Formula & Symmetry & System & Functional & Remark & Absorption index k at 193 nm \\
\hline
GeS2 & P42/nmc & Pt substituting for Ge, 1 in 8 & MVS & doubtful & 2.199 \\